First-principles data

Ca3Zn3Cd (No. 44); r2SCAN meta-GGA; enthalpy of formation -0.26 eV atom⁻¹
Ru2Co3Si10 (No. 166); r2SCAN meta-GGA; enthalpy of formation -0.35 eV atom⁻¹
Cu2HgGeSeTe3 (No. 8); N12; enthalpy of formation -0.13 eV atom⁻¹
Bi8Te3 (No. 166); DFT-LDA (remark: doubtful: it includes the strain energy of another functional's geometry); enthalpy of formation -0.08 eV atom⁻¹
K3RhO4 (No. 139); vdW-DF2 (remark: doubtful: it includes the strain energy of another functional's geometry); enthalpy of formation -1.45 eV atom⁻¹
Ge2CdO2I2 (No. 12); r2SCAN+rVV10; enthalpy of formation -0.99 eV atom⁻¹
MgTaPtAu (No. 119); vdW-DF3-opt2 (remark: doubtful: it includes the strain energy of another functional's geometry); enthalpy of formation -0.49 eV atom⁻¹
SrCa2N2 (No. 164); WC; enthalpy of formation -1.03 eV atom⁻¹
MoGa2SbO8 (No. 65); r2SCAN meta-GGA (remark: not the ground state); enthalpy of formation -1.98 eV atom⁻¹
C14H12Ag2F6N4S4 (No. 2); HSE06+D3(BJ) (remark: doubtful: the cell isn't fully relaxed); enthalpy of formation -0.34 eV atom⁻¹
RuMn (P4/mmm); rMS-RPBEl; enthalpy of formation 0.02 eV atom⁻¹
Ta4RhSi (No. 97); optB86b-vdW; enthalpy of formation -0.41 eV atom⁻¹
ZrHfGa4 (P6/mmm); r2SCAN-L (remark: doubtful: it includes the strain energy of another functional's geometry); enthalpy of formation -0.40 eV atom⁻¹
Mg3HgZn3O7 (No. 160); WC (remark: doubtful: it includes the strain energy of another functional's geometry); enthalpy of formation -1.82 eV atom⁻¹
Hf5Ru4Co (P4/mmm); HSE06 hybrid DFT; enthalpy of formation -0.82 eV atom⁻¹
NpSb2 (neptunium diantimonide) (No. 129); r2SCAN meta-GGA (remark: not the ground state); enthalpy of formation -0.62 eV atom⁻¹
MoSi2 (molybdenum disilicide) (No. 123); MACE-MPA-0 (machine-learned potential); enthalpy of formation -0.06 eV atom⁻¹; vs experimental value: MoSi2 (phase not stated): formation enthalpy -31.4 kcal/mol, or -0.454 eV/atom (298 K, listed as formation energy)
Ti2TaMoCu2 (No. 99); RPA@r2SCAN (remark: doubtful: it includes the strain energy of another functional's geometry); enthalpy of formation -0.12 eV atom⁻¹
Li4ZrS4 (I-42m); r2SCAN meta-GGA; enthalpy of formation -1.54 eV atom⁻¹
SrAsP2 (No. 2); DFT-LDA (remark: doubtful: it includes the strain energy of another functional's geometry); enthalpy of formation -0.64 eV atom⁻¹
Ca2Ir3Pb (No. 166); WC (remark: doubtful: it includes the strain energy of another functional's geometry); enthalpy of formation -0.25 eV atom⁻¹
Co3Au2AgPb2 (No. 38); DFT (PBEsol); enthalpy of formation 0.36 eV atom⁻¹
Mg2CuO2Cl2 (No. 139); MACE-MPA-0 (machine-learned potential); enthalpy of formation -1.54 eV atom⁻¹
CaSi4O4 (No. 141); r2SCAN meta-GGA (remark: doubtful: two programs disagree under PBEsol); enthalpy of formation -1.30 eV atom⁻¹
Fe3Co4Si (No. 139); MS-PBEl (remark: doubtful: it includes the strain energy of another functional's geometry); enthalpy of formation -0.32 eV atom⁻¹
Au2In (No. 194); HSE06 hybrid DFT (remark: doubtful: it includes the strain energy of another functional's geometry); enthalpy of formation -0.13 eV atom⁻¹
BaAg2AlSe4 (No. 23); r2SCAN meta-GGA; enthalpy of formation -1.02 eV atom⁻¹
Na2NiCl5 (No. 107); HSE06 hybrid DFT (remark: doubtful: it relaxed to a cell whose proportions differ from the given one's by over 8%); enthalpy of formation -1.27 eV atom⁻¹
ZrPd2Ga (No. 194); r2SCAN-L (remark: doubtful: it includes the strain energy of another functional's geometry); enthalpy of formation -0.70 eV atom⁻¹
C12H24N2Te2 (No. 2); MS-PBEl (remark: doubtful: it includes the strain energy of another functional's geometry); enthalpy of formation -0.10 eV atom⁻¹
Y4Hf3 (No. 139); DFT (PBEsol); enthalpy of formation 0.13 eV atom⁻¹
Na2TlAsO4 (No. 121); RPA@r2SCAN; enthalpy of formation -1.72 eV atom⁻¹